1. Au on Ta's site in amorphous Ta2N, mean over sites: PBEsol on r2SCAN geometries (remark: not checked against measurements; a learned potential made the glass; only 2 sites gave a value; sites were chosen for an easy hop of the host's atom) barrier to hop into a neighbouring Ta vacancy 0.25 eV